bare Cu(111) surface, reaction Ru(tmm)(CO)3 → Ru(CO)3* + tmm* (Ru(tmm)(CO)3 = tricarbonyl(trimethylenemethane)ruthenium) at a full inhibitor layer of aniline (bound by aniline → C6H6N* + ½ H2; 5.4 per nm²), less one molecule per cell,, 1.48 nm² surface unit cell, gas-phase pressure of 10 Pa / transition-state theory on r2SCAN+rVV10 (remark: not checked against measurements; the product can fall back, so it assumes a further step that takes 1 s; the top may be a constrained point on the way into the layer; with estimated vibrations) / log₁₀ of the net reaction rate per surface site (s⁻¹) at 150 °C, side reactions ignored: -28.6 / log₁₀ of the net reaction rate per surface site (s⁻¹) at 250 °C, side reactions ignored: -25.6 / log₁₀ of the net reaction rate per surface site (s⁻¹) at 350 °C, side reactions ignored: -23.6
methylated amorphous SiO2 (a model of SiOCH), with 2.8 Si-CH3 and 1.4 OH per nm², reaction O-H* + EtI → O-C2H5* + HI (EtI = iodoethane), 1.45 nm² cell, gas at 10 Pa / transition-state theory on optB88-vdW//r2SCAN+rVV10 (remark: r2SCAN+rVV10 missed its lab check on sticking probabilities; one patch of a glass that a learned potential made; the slab may have a lower form) / log₁₀ of the net reaction rate per surface site (s⁻¹) at 150 °C, side reactions ignored: -15.5 / log₁₀ of the net reaction rate per surface site (s⁻¹) at 250 °C, side reactions ignored: -12.4 / log₁₀ of the net reaction rate per surface site (s⁻¹) at 350 °C, side reactions ignored: -10.3 / log₁₀ of the net reaction rate per surface site (s⁻¹) at 450 °C, side reactions ignored: -8.8
Si(100)-(2×1), with one H on each dimer atom, reaction Si-H* + Hf(NEtMe)4 → Si-NEtMe* + HfH(NEtMe)3 (Hf(NEtMe)4 = tetrakis(ethylmethylamido)hafnium), 1.18 nm² cell, gas at 10 Pa / transition-state theory on optB88-vdW//r2SCAN+rVV10 (remark: r2SCAN+rVV10 missed its lab check on sticking probabilities; a higher saddle may lie on the way; an unconfirmed saddle; crowded by its periodic images; from a constrained structure, not a true saddle; with estimated vibrations) / log₁₀ of the net reaction rate per surface site (s⁻¹) at 150 °C, side reactions ignored: -4.9 / log₁₀ of the net reaction rate per surface site (s⁻¹) at 250 °C, side reactions ignored: -4.9 / log₁₀ of the net reaction rate per surface site (s⁻¹) at 350 °C, side reactions ignored: -4.8 / log₁₀ of the net reaction rate per surface site (s⁻¹) at 450 °C, side reactions ignored: -4.8
amorphous Al2O3 surface with an OH density of 7.2 nm⁻², reaction O-H* + Ru(tmm)(CO)3 → O-Ru(CO)3(tmm·H)* (Ru(tmm)(CO)3 = tricarbonyl(trimethylenemethane)ruthenium) at a full inhibitor layer of bis(dimethylamino)dimethylsilane (bound by SiMe2(NMe2)2 + H* → SiC4H12N* + C2H7N; 1.8 per nm²), less one molecule per cell,, 1.11 nm² surface unit cell, gas-phase pressure of 10 Pa / transition-state theory on ωB97M-V//r2SCAN+rVV10 (remark: not checked against measurements; no saddle was found; one patch of a glass that a learned potential made; the product can fall back, so it assumes a further step that takes 1 s; the products lie above the transition state; the slab has a lower form; with estimated vibrations) / log₁₀ of the net reaction rate per surface site (s⁻¹) at 150 °C, side reactions ignored: -12.4 / log₁₀ of the net reaction rate per surface site (s⁻¹) at 250 °C, side reactions ignored: -12.7 / log₁₀ of the net reaction rate per surface site (s⁻¹) at 350 °C, side reactions ignored: -12.9
amorphous HfO2 surface with an OH density of 6.7 nm⁻², reaction Hf(NMe2)4 → HfC8H24N4(H)* (in which the surface's O-H bond parts, with what it took from the surface in brackets; Hf(NMe2)4 = tetrakis(dimethylamido)hafnium) at a full inhibitor layer of methanesulfonic acid (bound by MeSO3H + OH* → CH3SO3* + H2O; 4.2 per nm²), less one molecule per cell,, 1.19 nm² surface unit cell, gas-phase pressure of 10 Pa / transition-state theory on HSE06-D3(BJ)//r2SCAN+rVV10 (remark: not checked against measurements; one patch of a glass that a learned potential made; the product can fall back, so it assumes a further step that takes 1 s; the reference layer relaxed to a lower form; with estimated vibrations) / log₁₀ of the net reaction rate per surface site (s⁻¹) at 150 °C, side reactions ignored: -8.5 / log₁₀ of the net reaction rate per surface site (s⁻¹) at 250 °C, side reactions ignored: -10.8 / log₁₀ of the net reaction rate per surface site (s⁻¹) at 350 °C, side reactions ignored: -12.4
amorphous TiO2 surface with an OH density of 4.1 nm⁻², reaction O-H* + Hf(OiPr)4 → O-Hf(OiPr)3* + iPrOH (Hf(OiPr)4 = tetraisopropoxohafnium), 1.46 nm² surface unit cell, gas-phase pressure of 10 Pa / transition-state theory on rev-vdW-DF2//r2SCAN+rVV10 (remark: this method missed its lab check on sticking probabilities; includes a surface proton's move; no saddle was found; one patch of a glass that a learned potential made; the path is probably at a poor site) / log₁₀ of the net reaction rate per surface site (s⁻¹) at 150 °C, side reactions ignored: 3.7 / log₁₀ of the net reaction rate per surface site (s⁻¹) at 250 °C, side reactions ignored: 4.1 / log₁₀ of the net reaction rate per surface site (s⁻¹) at 350 °C, side reactions ignored: 4.0 / log₁₀ of the net reaction rate per surface site (s⁻¹) at 450 °C, side reactions ignored: 4.0
amorphous Si3N4 with 4.3 NH2 and 4.3 NH per nm², reaction N-[C6H12BO2]* + MoCl5 → N-MoCl4* + [C6H12BO2]Cl at a full inhibitor layer of pinacolborane (bound by HBpin + H* → BC6H12O2* + H2; 1.7 per nm²), 1.16 nm² cell, gas at 10 Pa / transition-state theory on rev-vdW-DF2//r2SCAN+rVV10 (remark: not checked against measurements; its edge-sharing tetrahedra may be unusually reactive; one patch of a glass that a learned potential made; the slab has a lower form; with estimated vibrations) / log₁₀ of the net reaction rate per surface site (s⁻¹) at 250 °C, side reactions ignored: -14.9 / log₁₀ of the net reaction rate per surface site (s⁻¹) at 400 °C, side reactions ignored: -11.9 / log₁₀ of the net reaction rate per surface site (s⁻¹) at 550 °C, side reactions ignored: -9.9
bare W(110), reaction HfCl4 → HfCl3* + Cl* at a full inhibitor layer of diethyl sulfide (bound by Et2S → C2H5S* + C2H5*; 2.7 per nm²), 1.48 nm² cell, gas at 10 Pa / transition-state theory on rev-vdW-DF2//r2SCAN+rVV10 (remark: not checked against measurements; from a constrained structure, not a true saddle; the product can fall back, so it assumes a further step that takes 1 s; the top may be a constrained point on the way into the layer; with estimated vibrations) / log₁₀ of the net reaction rate per surface site (s⁻¹) at 150 °C, side reactions ignored: -6.5 / log₁₀ of the net reaction rate per surface site (s⁻¹) at 250 °C, side reactions ignored: -7.9 / log₁₀ of the net reaction rate per surface site (s⁻¹) at 350 °C, side reactions ignored: -8.8